DFT results

Crystal, Space group, Method, Result
C22H14N4O4, P-1, r2SCAN+rVV10, elastic constant (C45) -4.7 GPa; elastic constant (C46) -2.5 GPa; elastic constant (C56) 1.5 GPa
BiY6Sb2Te3, C2/m, r2SCAN+rVV10, "band centre from the Fermi level (filled shells, Te 5p) -4.48 eV"
TiOF, P2/m, r2SCAN+U, net moment 0.0 μB per atom
SnAlAgSe4, I-4, r2SCAN+rVV10, bulk over shear modulus 2.23; longitudinal sound speed 3.32 km/s; transverse sound speed 1.76 km/s; mean sound speed 1.97 km/s; Debye temperature 196 K; minimum lattice thermal conductivity 0.43 W/(m K)